DFT results

Compound	System	Method	Remark	Core-level N 1s binding energy (from the vacuum level of the adsorbate-free surface, calibrated to one measured line) [eV]	Core-level N 1s binding-energy shift (relative to the substrate's own line) [eV]	Initial-state part of the N 1s shift (relative to the substrate's own line) [eV]	Final-state (screening) part of the N 1s shift (relative to the substrate's own line) [eV]
NH<sub>2</sub>- and NH-covered beta-phase Si<sub>3</sub>N<sub>4</sub>(10-10) (4.5 and 4.5 per nm², respectively)	surface N atom (bonded to 2 H and Si, and to Hf of the adsorbate; donating an H bond to N; level with the adsorbate-free surface's top heavy atom; one of 2 alike) beside intact adsorbed Hf(NMe2)4, adsorption density 0.76 nm⁻²	r2SCAN ΔSCF on r2SCAN+rVV10 geometries	its lab check passed, but had no case like this	402.31	0.96	0.40	0.56